Computed values

compound	system	theory	remark	¹⁷O NMR quadrupolar coupling parameter C_Q [MHz]	asymmetry η_Q of the quadrupole coupling tensor
low-density amorphous structure of InGaZnO₄ at 4.75 grams per cubic centimetre	O atom (bonded to 2 In and 1 Ga; 3.50 Å from the defect) at an O vacancy (charge 0; the missing O was bonded to 3 In; nearest metals In at 1.9 Å, In at 2.0 Å, In at 3.0 Å, Zn at 3.3 Å and In at 3.6 Å)	r2SCAN	such values missed their lab check; a learned potential made the glass	4.52	0.72